{"formula": "NH3 on α-cristobalite SiO2(101) with 4.9 OCH3/nm²", "case": "intact molecule, surface coverage 0.61 nm^-2", "xc": "RPA@PBEsol//r2SCAN+rVV10", "remark": "not checked against measurements; distant slab atoms move, so it may depend on the cell's size; at best metastable, as a reacted form is lower in r2SCAN+rVV10", "ΔE_ads (negative means binding) [eV]": -0.19}